Calculated properties

Y3Al in Pm-3m by r2SCAN meta-GGA => site moments (Y) 0.33 μB, site moments (Al) -0.06 μB
CrNi9Si2 in P4/mmm by r2SCAN meta-GGA => site moments (Cr) 2.28 μB